Calculated properties

According to DFT-HSE06, AlGaIn2P4 (No. 156) (external pressure of 2 GPa) has a volumetric strain of -2.427 %.
At the DFT-r2SCAN level, ZnNbF6 (P312) (at 10 GPa) shows a volumetric strain of -12.12 %.
At the DFT-r2SCAN level, Al6PAs5 (No. 115) (external pressure of 2 GPa) shows a volumetric strain of -2.385 %.
At the DFT-r2SCAN level, YLi2O6I (No. 148) (external pressure of 4 GPa) shows a volumetric strain of -3.190 %.
According to DFT-r2SCAN, In5NP2As2 (No. 160) (external pressure of 1 GPa) has a volumetric strain of -1.405 %.
According to DFT-PBEsol, Ga (No. 63) (external pressure of 6 GPa) has a volumetric strain of -7.684 %.
According to DFT-r2SCAN, MoZnO4 (No. 88) (external pressure of 12 GPa) has a volumetric strain of -10.68 %.
According to DFT-r2SCAN, ordered AlP0.4As0.6 (No. 119) (external pressure of 6 GPa) has a volumetric strain of -6.238 %.
At the DFT-r2SCAN level, PdV8 (No. 139) (external pressure of 4.5 GPa) shows a volumetric strain of -2.141 %.
According to HSE06+D3, BCl3 (No. 176) (external pressure of 2 GPa) has a volumetric strain of -20.58 %.
According to DFT-r2SCAN, Au3Hf2Mg (No. 123) (external pressure of 2.5 GPa) has a volumetric strain of -2.047 %.
According to DFT-r2SCAN, calcite CaCO3 (No. 167) (external pressure of 2.5 GPa) has a volumetric strain of -2.909 %.
At the DFT-r2SCAN level, ordered Sc0.5Al0.5N (No. 115) (external pressure of 8 GPa) shows a volumetric strain of -4.157 %.
At the DFT-r2SCAN level, MgKRbH4 (No. 107) (external pressure of 10 GPa) shows a volumetric strain of -22.81 %.
According to DFT-r2SCAN, TiZrAs (No. 139) (external pressure of 15 GPa) has a volumetric strain of -8.334 %.
At the DFT-HSE06 level, ordered Cd0.75Zn0.25Se (No. 160) (external pressure of 4 GPa) shows a volumetric strain of -6.408 %.
At the DFT-r2SCAN level, Ga5N3As2 (No. 160) (external pressure of 5 GPa) shows a volumetric strain of -3.978 %.
At the DFT-r2SCAN level, GaBP2 (No. 115) (external pressure of 4 GPa) shows a volumetric strain of -3.118 %.
According to DFT-r2SCAN, Al2NP (No. 156) (external pressure of 5 GPa) has a volumetric strain of -3.719 %.
At the r2SCAN+D3(BJ) level, 3R-Lu2CCl2 (external pressure of 4.5 GPa) shows a volumetric strain of -7.623 %.
According to DFT-r2SCAN, ferroelectric NbLiO3 (external pressure of 12 GPa) has a volumetric strain of -7.948 %.
At the DFT-r2SCAN level, Cu2Pt3 (No. 166) (external pressure of 8 GPa) shows a volumetric strain of -3.196 %.
At the DFT-r2SCAN level, ordered Ga0.5Al0.5N (No. 166) (external pressure of 1.5 GPa) shows a volumetric strain of -0.570 %.
At the DFT-r2SCAN level, Al2Fe7 (No. 164) (external pressure of 6 GPa) shows a volumetric strain of -3.447 %.